| Compound | Space group | Case | Functional | Computed band gap [eV] |
|---|---|---|---|---|
| BaCF | No. 12 | +1.2% equibiaxial strain in (001) | HSE06 | 4.56 |
| Hg2Cd3S4Se | No. 160 | in the unit cell of Hg2Zn3S4Se | mBEEF | 0.54 |
| 2H-CuAlO2 | No. 194 | uniaxial [1-100] strain of -4.5% | HSE06 | 3.47 |
| Ca2Au2PSb | No. 156 | P = 4 GPa | PBEsol | 0.00 |